Calculated properties

With transition-state theory on r2SCAN+rVV10, we obtain for a single Ru adatom on Cu(111) with Ge in a quarter of its top layer (remark: not checked against measurements; functionals disagree on its spin; the added element's arrangement is assumed; the prefactor is assumed, and may be tenfold off) a per-path rate constant for adatom exchange with a surface atom at 25 °C of 1.6e+06 s⁻¹, a per-path rate constant for adatom exchange with a surface atom at 100 °C of 2.9e+07 s⁻¹, a per-path rate constant for adatom exchange with a surface atom at 250 °C of 7.8e+08 s⁻¹ and a per-path rate constant for adatom exchange with a surface atom at 400 °C of 4.8e+09 s⁻¹.
With transition-state theory on RPBE with r2SCAN+rVV10's prefactor, we obtain for a single Cu adatom on Mo(110) with Ga in a quarter of its top layer (remark: not checked against measurements; the added element's arrangement is assumed; the prefactor is assumed, and may be tenfold off) a per-path rate constant for adatom exchange with a surface atom at 25 °C of 4.6e-05 s⁻¹, a per-path rate constant for adatom exchange with a surface atom at 100 °C of 0.093 s⁻¹, a per-path rate constant for adatom exchange with a surface atom at 250 °C of 540 s⁻¹ and a per-path rate constant for adatom exchange with a surface atom at 400 °C of 66000 s⁻¹.
Calculations on a Mo adatom on Rh(110) with transition-state theory on r2SCAN+rVV10 with PBEsol's prefactor (remark: this method missed its lab check on barriers; the adatom is metastable, as it's lower once it enters or rearranges the surface; the slab's magnetism may be an artefact; the prefactor is assumed, and may be tenfold off) yield a per-path rate constant for adatom exchange with a surface atom at 25 °C of 2.9e+06 s⁻¹, a per-path rate constant for adatom exchange with a surface atom at 100 °C of 4.4e+07 s⁻¹, a per-path rate constant for adatom exchange with a surface atom at 250 °C of 9.4e+08 s⁻¹ and a per-path rate constant for adatom exchange with a surface atom at 400 °C of 5.2e+09 s⁻¹.
Calculations on a single Mo adatom on W(110) with Pb in a quarter of its top layer with transition-state theory on RPBE with r2SCAN+rVV10's prefactor (remark: not checked against measurements; the adatom is metastable, as it's lower once it enters or rearranges the surface; the added element's arrangement is assumed; the prefactor is assumed, and may be tenfold off) yield a per-path rate constant for adatom exchange with a surface atom at 25 °C of 6.3e-13 s⁻¹, a per-path rate constant for adatom exchange with a surface atom at 100 °C of 7e-08 s⁻¹, a per-path rate constant for adatom exchange with a surface atom at 250 °C of 0.040 s⁻¹ and a per-path rate constant for adatom exchange with a surface atom at 400 °C of 61 s⁻¹.